Calculated properties

Formula, Symmetry, Method, Result
Ca2Au3Al2, Cmcm, r2SCAN meta-GGA, unscreened plasma energy of free electrons 3.74 eV; least unscreened plasma energy over polarisations 2.96 eV; lowest plasmon 12.10 eV; plasmonic quality −ε1/ε2 at 633 nm 0.77; sunlight absorbed by an opaque piece 36 %; daylight through a 10 nm film 40 %
NbV5Fe6, Cmmm, r2SCAN meta-GGA, magnetic moment 0.44 μB/atom
ScPd4Au3, #139, r2SCAN meta-GGA, plasma frequency 3.63 eV; rms Fermi velocity 5.69 ×10⁵ m/s; resistivity times mean free path 25.0 ×10⁻¹⁶ Ω m²; lowest plasma frequency 3.52 eV; highest plasma frequency 3.84 eV; resistivity times mean free path along best axis 24.8 ×10⁻¹⁶ Ω m²
Pd7SnBi2P2, #139, r2SCAN meta-GGA, "electrons per atom (filled shells, Bi 6s) 1.8; band centre from the Fermi level (filled shells, Bi 6s) -10.91 eV; electrons per atom (filled shells, Bi 6p) 3.0; band centre from the Fermi level (filled shells, Bi 6p) -3.06 eV; electrons per atom (filled shells, P 3p) 3.5; band centre from the Fermi level (filled shells, P 3p) -4.19 eV"
Sc3O4I, Cmcm, HSE06 hybrid DFT, calculated least direct gap 4.79 eV; calculated band gap with spin-orbit coupling 4.51 eV; calculated least direct gap with spin-orbit coupling 4.55 eV
C12H12Br2CdN2, C2/c, r²SCAN+rVV10, mean Bader basin volume (N) 13.9 Å³; mean Bader basin volume (H) 6.8 Å³; mean Bader basin volume (Cd) 16.6 Å³; mean Bader basin volume (C) 9.8 Å³; mean Bader basin volume (Br) 38.9 Å³
Mg6Ga5, C2/m, r2SCAN meta-GGA, permittivity at 633 nm (ε1) -25; permittivity at 633 nm (ε2) 27
In2HfO5, #62, r2SCAN meta-GGA, electron effective mass 0.28 m_e